First-principles data

Task: estimate the DFT-r2SCAN result for a regular C-C bond with added NH near the interface of SiO2 on the polar faces of 4H-SiC (model 4) (1.1 Å into the 4H-SiC from its (0001) silicon-face interface with SiO2 (interface 1)) (remark: one site in one model; one charge is only metastable; a lower structure may be missing; the defect moves or rebonds away from this site; its depth differs with its charge; the same calculation in HSE06 missed its lab check).
Answer: thermodynamic charge-state transition energy (+2/+1) measured from the valence band top of 4H-SiC -0.64 eV